DFT results

formula; symmetry; system; method; ionisation energy [eV]
AgCuHgSiSe4; I-4, no. 82; (103) slab, Se-terminated, with Si beneath, from the bulk band edges; DFT-HSE06; 5.80